Simulation summary

Within r²SCAN molecular dynamics, the recoil ejection of Mo from the surface of initially clean Mo(100) with 5.1 F atoms added per nm² (0 K, 0.79 nm² cell, one trajectory: Mo kicked outward along the normal with 7.082 eV, 9 Mo-Mo and 1 Mo-F bonds to the surface, 1.48 Å below the topmost atom) is found to have a maximum force opposing ejection of the Mo atom of 4.86 eV/Å, a Mo height change z − z_0 at the peak restoring force of 0.55 Å, an angle between the flight direction and the surface normal as the Mo comes clear of 12 degrees, an E_∥ of Mo as it clears the surface of 0.01 eV, a total kinetic energy of the slab atoms at the moment the Mo comes clear of 0.68 eV and a maximum atomic displacement in the slab as the Mo atom clears the surface of 1.46 Å.